Relaxed structures from a DFT study of In on P's site at the In core of the 90° Shockley partial in InP (F-43m)

They can include metastable forms and reference structures, such as a clean host or a free molecule. Learned potentials proposed many of the starting structures, and made any amorphous part.

The defect in the dipole's cell (In289P287, charge +3, net moment 1 μB), relaxed in r2SCAN:
576
Lattice="20.4103 -20.5032 0.021 22.9027 20.5032 -0.0398 0 0 16.707" pbc="T T T"
In 23.607 -16.643 0.029
P 23.508 -14.089 0.014
In 18.699 -13.244 0.01
In 25.878 -13.173 0.016
P 11.418 -10.676 0.016
P 25.871 -10.632 0.005
In 28.275 -9.804 0.001
P 28.308 -7.254 0.002
In 30.708 -6.422 0.024
In 8.999 -6.334 0.005
P 30.787 -3.859 0.007
P 37.703 -3.929 -0.002
P 8.951 -3.711 0
In 3.984 -2.974 0.005
In 1.127 0.433 0.002
In 14.399 0.537 0.013
P 36.879 2.93 -0.008
P 14.903 3.042 0.008
P 22.057 2.992 -0.015
P 7.907 3.072 0.018
In 17.319 3.859 -0.003
In 24.482 3.874 -0.016
P 17.406 6.404 0.008
P 24.598 6.43 -0.008
P 31.878 6.357 0.036
In 34.304 7.237 -0.01
In 12.669 7.277 -0.01
In 19.808 7.266 -0.006
In 27.022 7.28 -0.002
P 12.656 9.806 -0.005
P 19.834 9.817 0.003
P 27.068 9.847 -0.009
In 15.052 10.639 0.035
In 22.233 10.688 -0.012
In 29.489 10.708 0.003
P 22.193 13.247 -0.017
P 29.482 13.291 -0.021
In 17.402 14.029 -0.004
In 24.597 14.105 -0.024
In 19.649 17.492 -0.032
P 3.567 -0.436 0.076
In 8.434 0.568 0.121
In 31.861 3.776 0.11
P 15.014 13.181 0.089
In 33.192 -3.085 0.288
P 33.938 -0.615 0.902
P 36.011 -0.631 1.741
P 12.773 -3.746 1.95
In 12.682 -6.358 2.03
In 15.286 -2.951 2.033
P 30.047 -0.494 2.001
P 15.71 -0.418 2.003
P 22.936 -0.428 2.045
In 18.153 0.433 2.037
In 25.383 0.45 1.985
In 40.865 0.444 2.039
In 23.24 17.512 2.046
P 22.869 20.059 2.048
P 17.629 -17.513 2.09
In 20.034 -16.649 2.101
P 19.914 -14.096 2.095
P 27.073 -14.018 2.094
In 15.029 -13.285 2.095
In 22.315 -13.235 2.103
P 15.042 -10.702 2.087
P 22.288 -10.68 2.089
P 29.45 -10.654 2.087
In 31.862 -9.88 2.095
In 10.213 -9.781 2.107
In 17.468 -9.839 2.089
In 24.682 -9.807 2.097
P 17.527 -7.269 2.083
P 24.724 -7.256 2.084
P 31.851 -7.348 2.094
P 10.236 -7.179 2.096
In 19.955 -6.414 2.083
In 27.125 -6.414 2.086
P 20.106 -3.852 2.08
P 27.231 -3.858 2.071
P 5.266 -3.796 2.097
In 36.522 -3.142 2.101
In 22.532 -2.97 2.071
In 29.628 -3.035 2.091
In 7.678 -2.88 2.142
In 4.817 0.454 2.126
In 11.286 0.747 2.059
P 4.39 2.99 2.09
P 18.467 2.975 2.078
P 25.696 2.996 2.058
In 35.542 3.71 2.077
In 28.156 3.826 2.069
In 20.878 3.855 2.071
In 6.724 3.954 2.093
In 13.794 3.952 2.097
P 35.506 6.309 2.065
P 20.99 6.409 2.082
P 28.236 6.395 2.078
P 13.835 6.479 2.099
In 30.671 7.235 2.127
In 9.051 7.318 2.057
In 16.244 7.273 2.098
In 23.397 7.284 2.079
P 16.249 9.812 2.118
P 23.439 9.843 2.079
P 30.704 9.822 2.091
In 18.642 10.666 2.092
In 25.852 10.704 2.077
P 18.596 13.216 2.093
P 25.831 13.269 2.066
In 20.982 14.087 2.073
In 28.245 14.139 2.072
P 20.854 16.643 2.055
In 34.234 -6.532 2.224
P 7.309 -0.332 2.233
P 33.029 2.883 2.247
P 11.359 3.25 2.16
P 34.173 -3.997 2.41
In 32.352 0.415 2.647
P 12.306 -0.462 4.029
In 28.827 0.429 4.034
In 37.09 0.423 3.989
P 13.877 -7.207 4.145
In 11.591 -2.947 4.095
P 26.439 -0.438 4.122
P 39.574 -0.441 4.052
In 21.746 0.44 4.136
P 36.849 2.965 4.147
In 39.289 3.828 4.129
In 24.487 3.857 4.147
P 24.461 16.654 4.136
In 19.649 17.524 4.13
P 21.23 -17.521 4.188
In 23.618 -16.65 4.202
P 16.279 -14.116 4.176
P 23.506 -14.099 4.192
In 18.696 -13.254 4.18
In 25.888 -13.22 4.203
P 11.42 -10.688 4.186
P 18.682 -10.693 4.172
P 25.853 -10.677 4.187
In 28.249 -9.853 4.185
In 13.838 -9.8 4.165
In 21.094 -9.833 4.178
P 21.148 -7.274 4.166
P 28.254 -7.317 4.178
In 30.667 -6.583 4.19
In 16.324 -6.384 4.161
In 23.552 -6.399 4.171
In 9.023 -6.271 4.192
P 30.647 -4.063 4.164
P 37.715 -3.902 4.202
P 16.438 -3.81 4.157
P 23.691 -3.844 4.158
P 9.05 -3.654 4.199
In 3.958 -2.981 4.176
In 18.908 -2.978 4.157
In 26.099 -2.985 4.159
P 3.587 -0.435 4.176
P 19.288 -0.434 4.15
In 1.161 0.436 4.153
In 14.699 0.447 4.154
P 29.349 2.949 4.179
P 14.919 2.994 4.157
P 22.058 2.987 4.154
P 7.847 3.142 4.196
In 17.32 3.854 4.167
P 31.874 6.348 4.239
P 17.406 6.402 4.184
P 24.602 6.419 4.16
P 10.232 6.592 4.182
In 34.306 7.222 4.159
In 12.652 7.324 4.182
In 19.807 7.261 4.172
In 27.025 7.277 4.162
P 19.833 9.812 4.176
P 27.075 9.847 4.161
P 12.648 9.853 4.182
In 15.06 10.63 4.214
In 22.23 10.683 4.168
In 29.496 10.719 4.172
P 22.188 13.24 4.16
P 29.507 13.306 4.155
In 17.405 14.049 4.187
In 24.589 14.097 4.152
In 31.846 3.767 4.331
In 10.183 4.088 4.261
P 15.036 13.164 4.266
In 8.344 0.633 4.4
In 32.933 -3.12 4.489
P 32.254 -0.632 5.126
In 10.815 0.645 5.741
P 30.173 -0.629 5.945
P 36.133 -0.503 6.138
In 40.823 0.428 6.141
P 15.06 -10.677 6.245
P 17.537 -7.262 6.237
In 19.962 -6.41 6.249
P 20.109 -3.851 6.233
P 12.747 -3.753 6.244
In 29.591 -3.124 6.239
In 22.534 -2.972 6.244
P 22.917 -0.43 6.226
In 25.337 0.462 6.228
P 25.671 3.005 6.245
P 11.402 3.081 6.241
In 20.888 3.85 6.246
In 13.786 3.91 6.226
In 28.117 3.852 6.239
P 35.555 6.395 6.25
In 23.401 7.27 6.249
P 25.807 13.241 6.241
In 20.981 14.095 6.245
In 28.218 14.096 6.238
P 20.846 16.653 6.222
In 23.233 17.52 6.222
P 22.859 20.069 6.183
P 17.601 -17.525 6.261
In 20.013 -16.663 6.271
P 19.902 -14.107 6.272
P 27.071 -14.04 6.307
In 15.073 -13.245 6.264
In 22.305 -13.246 6.278
P 22.281 -10.69 6.27
P 29.445 -10.633 6.292
In 31.858 -9.857 6.299
In 10.213 -9.794 6.276
In 17.483 -9.827 6.255
In 24.675 -9.816 6.273
P 24.713 -7.266 6.264
P 31.852 -7.323 6.303
P 10.232 -7.201 6.269
In 27.117 -6.447 6.274
In 12.673 -6.346 6.251
P 27.197 -3.894 6.26
P 5.206 -3.848 6.26
In 15.251 -2.96 6.269
In 36.517 -3.049 6.275
In 7.606 -2.935 6.268
P 7.032 -0.429 6.332
P 15.675 -0.412 6.332
In 4.643 0.441 6.311
In 18.149 0.434 6.264
P 4.368 2.99 6.284
P 18.472 2.977 6.255
In 35.637 3.834 6.277
In 6.719 3.921 6.305
P 13.83 6.446 6.252
P 20.993 6.405 6.258
P 28.222 6.412 6.258
In 9.036 7.341 6.289
In 16.234 7.266 6.272
In 30.656 7.254 6.303
P 16.245 9.806 6.301
P 23.433 9.828 6.254
P 30.696 9.83 6.265
In 18.642 10.656 6.265
In 25.844 10.68 6.25
P 18.602 13.203 6.265
In 34.245 -6.52 6.369
P 33.215 2.935 6.43
P 34.199 -3.979 6.485
In 33.85 0.46 6.822
P 10.599 -0.469 8.064
In 11.286 -2.969 8.24
P 26.626 -0.425 8.245
In 29.121 0.437 8.184
In 37.373 0.397 8.172
P 18.679 -10.686 8.349
In 13.846 -9.841 8.338
P 13.909 -7.269 8.301
P 21.144 -7.265 8.343
In 16.344 -6.421 8.331
In 23.551 -6.391 8.35
P 16.49 -3.858 8.315
P 23.699 -3.831 8.335
In 18.94 -2.999 8.328
In 26.107 -2.954 8.337
P 19.358 -0.461 8.308
P 39.766 -0.455 8.285
In 1.092 0.427 8.348
In 21.769 0.446 8.312
P 36.878 2.928 8.346
P 22.059 2.992 8.338
P 29.38 2.977 8.307
P 14.952 3.143 8.347
In 39.293 3.838 8.326
In 10.271 3.935 8.346
In 17.374 3.904 8.345
In 24.483 3.869 8.336
P 24.591 6.422 8.345
P 10.252 6.465 8.346
In 34.302 7.231 8.343
In 12.652 7.277 8.343
In 19.827 7.283 8.348
P 12.651 9.808 8.35
P 27.05 9.824 8.345
In 22.236 10.691 8.343
P 22.185 13.247 8.337
P 29.441 13.239 8.333
In 17.402 14.03 8.35
In 24.587 14.096 8.33
P 24.456 16.653 8.314
In 19.652 17.493 8.321
P 21.208 -17.523 8.365
In 23.591 -16.645 8.38
P 16.282 -14.106 8.358
P 23.503 -14.09 8.372
In 18.699 -13.248 8.361
In 25.877 -13.179 8.375
P 11.416 -10.686 8.369
P 25.871 -10.637 8.367
In 21.091 -9.826 8.355
In 28.275 -9.807 8.388
P 28.308 -7.257 8.371
In 8.95 -6.395 8.357
In 30.709 -6.425 8.383
P 30.789 -3.861 8.364
P 37.705 -3.928 8.352
P 8.861 -3.828 8.353
In 3.958 -2.993 8.357
P 3.516 -0.455 8.399
In 8.185 0.45 8.412
In 14.695 0.633 8.441
P 7.925 3.006 8.362
P 17.426 6.441 8.359
P 31.876 6.352 8.389
In 27.015 7.263 8.35
P 19.838 9.83 8.357
In 15.048 10.64 8.389
In 29.469 10.672 8.356
P 15.014 13.183 8.444
In 31.86 3.773 8.463
In 33.193 -3.087 8.644
P 33.94 -0.617 9.257
In 12.014 0.617 9.816
P 36.014 -0.633 10.097
P 12.768 -3.798 10.233
In 25.386 0.451 10.335
P 17.625 -17.517 10.447
P 27.074 -14.044 10.447
In 15.029 -13.294 10.447
P 15.044 -10.714 10.431
P 22.283 -10.68 10.444
In 17.468 -9.846 10.438
P 17.531 -7.276 10.427
P 24.721 -7.253 10.439
P 10.23 -7.202 10.442
In 12.677 -6.377 10.351
In 19.956 -6.416 10.432
In 27.12 -6.407 10.446
P 20.112 -3.853 10.422
P 27.228 -3.852 10.427
In 15.273 -2.974 10.376
In 22.536 -2.967 10.42
In 29.626 -3.034 10.446
P 15.869 -0.457 10.414
P 30.044 -0.494 10.354
P 22.941 -0.425 10.393
In 18.273 0.439 10.405
In 40.868 0.441 10.403
P 4.376 2.981 10.439
P 11.426 3.03 10.428
P 18.483 2.987 10.435
P 25.696 2.997 10.413
In 35.541 3.707 10.432
In 28.155 3.823 10.423
In 6.721 3.925 10.407
In 20.892 3.861 10.43
In 13.78 3.971 10.446
P 35.504 6.306 10.42
P 20.995 6.412 10.438
P 28.234 6.39 10.433
P 13.835 6.489 10.448
In 9.067 7.259 10.446
In 23.4 7.281 10.435
P 23.433 9.838 10.434
P 30.7 9.81 10.445
In 18.641 10.668 10.448
In 25.844 10.69 10.432
P 18.593 13.217 10.448
P 25.81 13.252 10.422
In 20.98 14.087 10.43
In 28.222 14.108 10.423
P 20.851 16.642 10.413
In 23.237 17.511 10.406
P 22.877 20.06 10.421
In 20.029 -16.652 10.458
P 19.909 -14.099 10.451
In 22.308 -13.236 10.457
P 29.456 -10.701 10.464
In 31.858 -9.894 10.455
In 10.21 -9.794 10.461
In 24.676 -9.805 10.452
P 31.849 -7.36 10.453
P 5.218 -3.833 10.456
In 36.522 -3.146 10.456
In 7.635 -2.956 10.47
P 7.15 -0.422 10.546
In 4.71 0.434 10.464
In 30.67 7.227 10.483
In 16.247 7.276 10.451
P 16.247 9.813 10.472
In 34.231 -6.539 10.58
P 33.027 2.881 10.602
P 34.173 -4.003 10.766
In 32.35 0.413 11
P 12.495 -0.562 12.026
In 37.091 0.421 12.346
In 11.634 -2.996 12.368
P 39.575 -0.444 12.414
In 28.825 0.43 12.389
P 21.23 -17.525 12.545
P 16.276 -14.116 12.533
P 23.501 -14.102 12.546
In 18.692 -13.254 12.535
In 25.882 -13.225 12.544
P 11.42 -10.693 12.543
P 18.678 -10.693 12.526
P 25.85 -10.681 12.537
In 28.247 -9.858 12.536
In 13.843 -9.82 12.511
In 21.088 -9.832 12.531
P 21.143 -7.272 12.52
P 28.251 -7.321 12.531
P 13.888 -7.234 12.464
In 30.664 -6.586 12.544
In 16.332 -6.398 12.508
In 23.546 -6.395 12.524
In 9.029 -6.268 12.529
P 30.644 -4.065 12.518
P 16.461 -3.828 12.487
P 23.688 -3.84 12.512
P 9.068 -3.644 12.528
In 3.958 -2.984 12.543
In 18.926 -2.981 12.501
In 26.094 -2.977 12.513
P 19.341 -0.441 12.534
P 26.435 -0.431 12.479
In 1.172 0.432 12.534
In 21.784 0.442 12.503
In 14.788 0.451 12.521
P 29.348 2.949 12.535
P 14.912 3 12.507
P 22.065 2.991 12.515
P 36.849 2.964 12.502
P 7.833 3.135 12.537
In 39.288 3.828 12.487
In 17.314 3.854 12.524
In 24.492 3.861 12.504
P 10.271 6.403 12.537
P 17.405 6.4 12.537
P 24.605 6.421 12.517
In 34.305 7.219 12.515
In 12.646 7.289 12.542
In 19.807 7.261 12.527
In 27.028 7.279 12.518
P 12.638 9.82 12.54
P 19.831 9.811 12.531
P 27.077 9.849 12.516
In 22.229 10.683 12.524
In 29.499 10.721 12.523
P 22.186 13.239 12.518
P 29.511 13.308 12.505
In 17.399 14.04 12.543
In 24.588 14.097 12.511
P 24.461 16.654 12.498
In 19.647 17.52 12.489
In 23.616 -16.653 12.555
P 37.712 -3.909 12.559
P 3.605 -0.434 12.585
In 8.117 0.616 12.645
In 10.254 3.851 12.579
P 31.873 6.347 12.596
In 15.051 10.611 12.571
P 15.03 13.147 12.622
In 31.845 3.766 12.686
In 32.931 -3.123 12.843
In 10.725 0.466 13.418
P 32.251 -0.634 13.479
P 30.171 -0.629 14.299
P 12.827 -3.803 14.506
P 36.128 -0.505 14.49
In 40.828 0.429 14.503
P 17.604 -17.524 14.618
In 20.017 -16.662 14.628
P 19.901 -14.106 14.627
P 27.075 -14.026 14.648
In 15.072 -13.241 14.622
In 22.302 -13.245 14.632
P 15.058 -10.672 14.606
P 22.277 -10.689 14.622
P 29.454 -10.669 14.623
In 10.215 -9.788 14.63
In 17.482 -9.828 14.612
In 24.67 -9.816 14.621
P 17.536 -7.263 14.594
P 24.708 -7.266 14.615
P 10.24 -7.186 14.617
In 12.699 -6.404 14.574
In 19.961 -6.41 14.605
In 27.111 -6.441 14.62
P 20.109 -3.851 14.591
P 27.192 -3.889 14.612
P 5.252 -3.817 14.618
In 29.587 -3.123 14.591
In 36.514 -3.051 14.629
In 15.317 -2.954 14.599
In 22.534 -2.972 14.602
In 7.658 -2.892 14.602
P 22.924 -0.43 14.603
In 18.16 0.432 14.628
In 25.341 0.466 14.593
P 4.378 2.989 14.634
P 18.463 2.976 14.613
P 25.674 3.008 14.604
In 13.757 3.84 14.607
In 35.636 3.834 14.632
In 6.714 3.944 14.65
In 20.88 3.85 14.604
In 28.119 3.857 14.596
P 13.811 6.387 14.61
P 20.992 6.405 14.613
P 28.225 6.418 14.614
P 35.555 6.396 14.606
In 16.217 7.232 14.629
In 9.06 7.298 14.595
In 23.402 7.275 14.605
P 23.44 9.835 14.609
P 30.699 9.84 14.62
In 18.632 10.642 14.62
In 25.853 10.693 14.604
P 18.598 13.192 14.621
P 25.826 13.257 14.596
In 20.977 14.09 14.602
In 28.239 14.123 14.588
P 20.847 16.649 14.58
In 23.234 17.519 14.583
P 22.865 20.068 14.557
In 31.857 -9.865 14.651
P 31.85 -7.331 14.655
In 34.243 -6.526 14.723
P 15.701 -0.414 14.699
In 4.72 0.446 14.71
P 11.418 2.796 14.696
In 30.658 7.261 14.659
P 16.235 9.779 14.656
P 34.196 -3.984 14.839
P 7.158 -0.378 14.795
P 33.215 2.936 14.784
In 33.847 0.461 15.174
In 11.535 0.006 16.083
In 11.446 -3.141 16.53
In 29.123 0.438 16.54
In 37.368 0.399 16.522
P 39.758 -0.457 16.636
P 26.63 -0.426 16.606
P 21.222 -17.52 16.718
P 16.282 -14.102 16.715
P 18.678 -10.682 16.706
In 13.848 -9.829 16.701
In 21.091 -9.825 16.71
P 21.142 -7.264 16.699
P 13.905 -7.249 16.672
In 16.348 -6.416 16.689
In 23.55 -6.393 16.704
P 16.493 -3.855 16.679
P 23.697 -3.833 16.692
In 18.943 -2.998 16.687
In 26.105 -2.955 16.693
P 19.337 -0.458 16.688
In 21.752 0.446 16.681
P 29.382 2.979 16.661
In 39.293 3.843 16.68
In 10.254 3.966 16.69
P 10.264 6.488 16.678
P 24.479 16.663 16.667
